DFT results

r2SCAN+rVV10 run on amorphous Al56Si44 oxynitride with 44% N (remark: a learned potential made the glass) finished: constant-volume specific heat (harmonic approximation, 500 K) = 0.988 J g⁻¹ K⁻¹, constant-volume specific heat (harmonic approximation, 600 K) = 1.05 J g⁻¹ K⁻¹
r2SCAN+rVV10 run on S₅₀Sb₃₃Ge₁₇ glass (remark: a learned potential made the glass; this method failed its lab check; its conductivities tend to be low) finished: Allen-Feldman thermal conductivity at 100 K = 0.141 W/m-K, Allen-Feldman thermal conductivity at 150 K = 0.153 W/m-K, Allen-Feldman thermal conductivity at 200 K = 0.159 W/m-K, Allen-Feldman thermal conductivity at 250 K = 0.163 W/m-K, Allen-Feldman thermal conductivity at 400 K = 0.167 W/m-K, Allen-Feldman thermal conductivity at 500 K = 0.168 W/m-K
r2SCAN+rVV10 run on amorphous Hf71Ta12Al10Zr7 oxide (remark: a learned potential made the glass; this method failed its lab check; its conductivities tend to be low) finished: Allen-Feldman thermal conductivity at room temperature = 0.826 W/m-K, thermal diffusivity a (T = 300 K) = 0.328 mm²/s
r2SCAN+rVV10 run on In₂O₃–HfO₂–WO₃ glass (43.9 mol% In₂O₃, 40.3 mol% HfO₂, 15.8 mol% WO₃) (remark: a learned potential made the glass) finished: volumetric mass density = 7.610 g/cm^3, Young modulus = 107.623 GPa, average cation coordination number = 5.792, average distance between bonded atoms = 2.109 Å, formation energy E_f = -2.426 eV per atom